First-principles data

## monoclinic CrFe$_{4}$ in No. 12
LDA results
magnetization M: 1.57 Bohr magnetons per atom

## Sc5Cr2In4 in Pbam
PBE results
magnetization M: 0.56 Bohr magnetons per atom

## orthorhombic MnGeO$_{4}$ in No. 65, +4.5% shear strain between [001] and [010]
PBE results
magnetization M: 0.00 Bohr magnetons per atom

## tetragonal Sr$_{2}$RuBiO$_{6}$ in No. 123, on the lattice of Sr2RuNbO6
PBEsol results
magnetization M: 0.15 Bohr magnetons per atom

## CaCo3Pt4O12 in Im-3
r2SCAN results
magnetization M: 0.45 Bohr magnetons per atom

## monoclinic Ti$_{3}$Se$_{4}$ in No. 12, +4.5% shear strain between [001] and [010]
r2SCAN results
magnetization M: 0.52 Bohr magnetons per atom

## hexagonal manganese diboride (MnB$_{2}$) in No. 191, -1.5% biaxial strain in the (0001) plane
LDA results
magnetization M: 0.00 Bohr magnetons per atom
measured: unstrained MnB2 (AlB2 type, P6/mmm): saturation moment per atom 0.0633 μB

## monoclinic Nb$_{2}$TiVO$_{8}$ in No. 8, -2.4% biaxial strain in the (001) plane, other dimensions held
r2SCAN results
magnetization M: 0.17 Bohr magnetons per atom